Computed values

compound & system & theory & remark & result \\
\hline
O(2×1)/Mo(110) with threefold-hollow adsorption at θ_O = 0.5 & surface Mo atom (bonded to 2 O and 10 Mo, and to O of the adsorbate; 1.1 Å below the adsorbate-free surface's top heavy atom) beside reacted BuPO3H2 (split into C4H10O3P (on Mo) and H (on O)), adsorption density 0.55 nm⁻² & r2SCAN+rVV10 & other products may be lower & minimum Mo–O bond length 2.05 Å; longest Mo-O bond distance 2.08 Å; shortest Mo-Mo bond distance 2.62 Å; maximum bond distance r$_{max}$(Mo–Mo) 3.19 Å; Mo(surface)-O(adsorbate) bond distance 2.25 Å \\
clean Y$_{2}$O$_{3}$(111) (bixbyite, space group Ia-3) & Mo atom (bonded to 2 O and 2 Cl, and to O of the surface) of intact adsorbed MoO2Cl2, adsorption density 0.52 nm⁻² & r2SCAN+rVV10 & partly dissociated, with a bond stretched by over 18%; at best metastable, as a reacted form is lower & minimum Mo–O bond length 1.67 Å; longest Mo-O bond distance 1.74 Å; minimum Mo–Cl bond length 2.42 Å; longest Mo-Cl bond distance 2.67 Å; d(Mo–O_surf) 1.84 Å; vertical position with respect to the top non-H surface atom prior to adsorption 1.5 Å \\